Simulation summary

Q: What does MACE-MPA-0 (machine-learned potential) give for Re2Cr (P-3m1, no. 164)?
A: The formation energy from the elements is 0.21 eV per atom.

Q: What does PET-OMat-S (machine-learned potential) give for Ta2Ti3Si (P63/mmc, no. 194) (remark: doubtful: it relaxed to a cell whose proportions differ from the given one's by over 8%)?
A: The formation energy from the elements is -0.17 eV per atom.

Task: estimate the PBE+U result for K2MgCoF6 (P4/mmm, no. 123).
Answer: formation energy from the elements -3.11 eV per atom

Task: estimate the GGA-PBEsol result for AlSc3O6 (R3, no. 146) (remark: doubtful: it includes the strain energy of another functional's geometry).
Answer: formation energy from the elements -3.45 eV per atom

Q: What does SevenNet-0 (machine-learned potential) give for TiNbCN (R3m, no. 160)?
A: The formation energy from the elements is -1.10 eV per atom.

Task: estimate the GGA-PBE result for Hf2VCN2 (P3m1, no. 156).
Answer: formation energy from the elements -1.29 eV per atom

Q: What does BLYP give for MnB2 (P6/mmm, no. 191) (remark: not the ground state)?
A: The formation energy from the elements is -0.19 eV per atom.
In experiments on MnB2 (P6/mmm), the formation enthalpy is -94.1 kJ/mol (hexagonal, 298.15 K).

Q: What does PET-MAD-S 1.6 (machine-learned potential) give for GeSn3 (P-4m2)?
A: The formation energy from the elements is 0.03 eV per atom.

Task: estimate the GGA-PBEsol result for TiVSi4 (Amm2, no. 38).
Answer: formation energy from the elements -0.52 eV per atom

Task: estimate the MS2 result for beta-SiC (remark: doubtful: it includes the strain energy of another functional's geometry).
Answer: formation energy from the elements -0.23 eV per atom
In experiments on SiC (F-43m), the formation enthalpy is -65.3 kJ/mol (β, cubic, 298 K).

Task: estimate the GGA-PBEsol result for Ruddlesden–Popper KLaTiO4.
Answer: formation energy from the elements -3.11 eV per atom

Task: estimate the BLYP result for delta-V2O5 (C2/c, no. 15).
Answer: formation energy from the elements -2.54 eV per atom
Experimentally, V2O5 (Pmmn) has a formation enthalpy of -1552 kJ/mol, or -2.298 eV/atom (298 K).

Task: estimate the LDA result for SrCoAsO2 (P4/mmm, no. 123) (remark: doubtful: it includes the strain energy of another functional's geometry).
Answer: formation energy from the elements -1.00 eV per atom

Q: What does GGA-PBEsol give for AuAlO2 (P3m1, no. 156)?
A: The formation energy from the elements is -1.36 eV per atom.

Q: What does PBE+U give for Lu2Eu2Ni2C5 (Pmm2, no. 25)?
A: The formation energy from the elements is -0.11 eV per atom.

Q: What does GGA-PBEsol give for MgNbC2 (P4/mmm, no. 123)?
A: The formation energy from the elements is 0.23 eV per atom.